| Crystal | Space group | Theory | Result |
|---|---|---|---|
| SnGe2Si5C4 | Pm | DFT (r2SCAN) | mean distance from Ge to its nearest neighbour 2.037 Å; mean distance from Sn to its nearest neighbour 2.396 Å |
| TiGeAs2O | P21 | DFT-PBE | mean distance from Ge to its nearest neighbour 1.891 Å; mean distance from Ti to its nearest neighbour 1.760 Å |
| ordered Sn0.5GeSi5.5C | Cm | DFT-PBEsol | mean distance from Ge to its nearest neighbour 2.221 Å; mean distance from Sn to its nearest neighbour 2.482 Å |